triclinic C12H19Cl2N3OPd (space group P-1, No. 2) by r²SCAN+rVV10 -> Bader partial charge averaged over N sites -1.34 e, Bader partial charge averaged over H sites 0.09 e, Bader partial charge averaged over Pd sites 0.66 e, Bader partial charge averaged over C sites 0.34 e, Bader partial charge averaged over O sites -1.17 e, Bader partial charge averaged over Cl sites -0.56 e